monoclinic HfO2 (P2_1/c), Ni interstitial (Ni_{i}), charge +2, atom: Hf with 7 O at 2.06 to 2.21 Å and 1 Ni at 2.52 Å, 2.5 Å from the defect; r2SCAN; ground-state Bader charge of Hf 2.61 e; Hf Bader charge variation ΔQ with respect to the perfect lattice -0.05 e